When Mg2Pd3Sb (space group P-3m1) is calculated with PET-OMAD-S (machine-learned potential), the K0 is 111 GPa.
When TaHfMoS6 (space group P3m1) is calculated with PBEsol+DMFT, the largest persistent d-electron local moment in the paramagnet is 0.030 Bohr magnetons, the max. instantaneous d moment is 1.766 Bohr magnetons and the mass enhancement m*/m is 1.014.
When MgSc2N (space group R-3m) is calculated with DFT (PBEsol), the lowest optical-branch frequency at the BZ center (negative for an imaginary mode) is 109.0 1/cm, the ab-plane electron-phonon resistivity at 300 K is 24.09 uOhm cm, the phonon resistivity ρph parallel to c at T = 300 K is 72.42 uOhm cm, the EPC constant λ is 0.271 and the mean free path le of conduction electrons at 300 K is 6.170 nm.
We ran DFT (PBEsol) on Ti2IrCo5 (space group Amm2) and found that its K0 is 249 GPa.